{"compound": "cubic ScSb(100) deposited on hexagonal WB2(10-12)", "method": "r2SCAN+rVV10", "work of separation (WoS) [J m⁻²]": 2.06, "d_min (film–substrate) [angstrom]": 2.38, "contact potential difference Φ(ScSb) − Φ(WB2) [eV]": -0.50}